antiperovskite Sc3CSn: theory against experiment

Lattice constant a: calculated: PBE 4.535 Å; PBEsol 4.484 Å; r2SCAN 4.53 Å | lab: 4.516 Å (cubic antiperovskite)